Calculated properties

According to r2SCAN+rVV10, the reaction Hf-O + HBr → Hf-Br + H-O of one molecule with one Hf-O bond in vitreous Hf$_2$Si$_2$O$_5$N$_2$ (at one 2.02 Å bond picked for a low transition state, with the attacked Hf bonded to 3 O and 2 N, and the leaving O to 1 Si and 1 Hf at an angle of 104° to the bond, with the molecule beside it, before it reacts) (remark: a learned potential made the glass) has a distance of the departing oxygen atom from the attacked hafnium atom of 2.04 Å, a distance of the molecule's bromine atom from the attacked hafnium atom of 3.13 Å, a separation between the incoming molecule's Br and the transferred H of 1.44 Å and a distance between the leaving-group oxygen and the transferring hydrogen of 2.70 Å.